First-principles data

| formula | symmetry | system | functional | formation enthalpy [eV/atom] | experimental value |
|---|---|---|---|---|---|
| ZrIrSb | F-43m | - | r2SCAN meta-GGA | -1.11 | - |
| Pa2Al | R-3m | - | optB86b-vdW | -0.03 | - |
| Y4MgP3 | P63/mmc | - | r2SCAN meta-GGA | -1.36 | - |
| Cs2AgMnS4 | I-4 | - | DFT (PBE) | -0.71 | - |
| MgO2H2(O2) | P21/c | spin polarization neglected | r2SCAN meta-GGA | -1.05 | - |
| Li3FeN2 | I-42d | - | r²SCAN+rVV10 | -0.56 | - |
| BaMg2MoO6 | P-1 | - | r2SCAN meta-GGA | -2.73 | - |
| SrMoO4 | I41/amd | - | r2SCAN meta-GGA | -2.73 | SrMoO4 (tetragonal, I41/a): formation enthalpy = -1549.3 kJ/mol (298 K) |
| PmAu4Zn2 | I4/mmm | - | r2SCAN meta-GGA | -0.56 | - |
| rubidium fluoroberyllate | Pnma | - | r2SCAN meta-GGA | -3.31 | - |
| KCuGa2Ge2 | R-3m | - | HSE06+D3 | 0.04 | - |
| Ca5SiSb2 | Pnma | - | r²SCAN+rVV10 | -0.99 | - |
| ordered Na1.5Li0.5Bi | P321 | - | r2SCAN meta-GGA | -0.49 | - |
| LiMg2OsH5 | I4mm | - | r2SCAN meta-GGA | -0.32 | - |
| RbMn2AlO6 | P-31m | - | r²SCAN+rVV10 | -2.43 | - |
| Al3O3(PO4) | R3m | - | DFT (PBE) | -2.75 | - |
| ZnGe2I6 | Pm | - | r²SCAN+D4 | -0.39 | - |
| Ruddlesden–Popper Na2Eu2Ti3O10 | - | - | r2SCAN meta-GGA | -3.05 | - |
| perovskite cadmium metastannate | - | - | r2SCAN meta-GGA | -1.64 | - |
| Sr2(HSO4)2(SO4) | C2/c | - | r²SCAN+rVV10 | -2.00 | - |
| Ca6LuPt3 | P63mc | - | DFT (PBE) | -0.74 | - |
| Na2Ac2V3O10 | I4/mmm | - | r²SCAN+U | -2.85 | - |
| CaBe2Sb2 | P-3m1 | - | HSE06 hybrid DFT | -0.38 | - |
| ZnBe3O4 | Pmn21 | - | HSE06 hybrid DFT | -2.48 | - |
| TlAg5S4 | Cmc21 | - | DFT (PBE) | -0.02 | - |
| Ba2IBrF2 | P4mm | - | r2SCAN meta-GGA | -3.31 | - |
| Zr4SiSb2 | I4/mcm | - | DFT (PBE) | -0.75 | - |
| Ti5Cl4 | P3m1 | - | r²SCAN+D4 | -1.25 | - |
| Na4SiSe2S2 | P21212 | - | DFT (PBE) | -1.02 | - |
| HgMoF6 | R-3 | - | r²SCAN+U | -2.30 | - |
| ScFeInAl4 | P4/mmm | - | r2SCAN meta-GGA | -0.34 | - |
| TaCoP | Pnma | - | r2SCAN meta-GGA | -0.80 | - |